| formula | symmetry | system | functional | remark | result | measured |
|---|---|---|---|---|---|---|
| C6H16O14 | #2 | at p = 2 GPa | rVV10 | - | calculated smallest direct gap 5.214 eV | - |
| Ti3Cu7 | C2/m | on the lattice of Ti3Al7 | r2SCAN | - | net magnetic moment 0.40 μB per atom | - |
| GaAlN2 | #12 | - | r2SCAN | - | shear modulus (Hill average) 96.92 GPa; Young's modulus (Hill average) 241.3 GPa; Poisson's ratio (Hill average) 0.245; longitudinal speed of sound in a polycrystal 8.066 km/s; transverse speed of sound in a polycrystal 4.689 km/s | - |
| CeY3Rh4P4 | C2 | - | vdW-DF2 | doubtful: the average over energy may be far from the value at the Fermi level itself, and can even change the other way | density of states within about 0.4 eV of the Fermi level 1.039 states/eV per atom | - |
| Ca3Sc2O6 | #139 | - | mBJ | - | mean electron effective mass 2.62 electron masses | - |
| Sn4TeS7 | #156 | (0001) plane strained biaxially by +1.5% | r2SCAN+rVV10 | doubtful | hole mass (harmonic mean over directions) 0.542 m_e | - |
| B6NP5 | #25 | (001) plane strained biaxially by +1.5% | r2SCAN+D4 | - | mean electron effective mass 0.37 electron masses | - |
| CaZrN2 | #141 | - | r2SCAN | - | formation energy -1.68 eV per atom | - |
| orthorhombic BaSi2 | Pnma | at 4 GPa | sX-LDA | - | calculated band gap 0.81 eV | BaSi2 (orthorhombic BaSi2 type, Pnma) at ambient pressure: band gap = 1.3 eV (300 K, indirect) |
| CaYPd4Si2P2 | P4mm | - | PBEsol | - | calculated band gap 0.00 eV | - |
| Ba3As2S8 | #164 | (0001) plane strained biaxially by +0.75% | mBJ | - | mean electron effective mass 0.49 electron masses | - |
| NbMo5W3 | #44 | - | PET-OMat-S (machine-learned potential) | - | lowest optical phonon at the zone centre (negative if imaginary) 112.4 cm⁻¹ | - |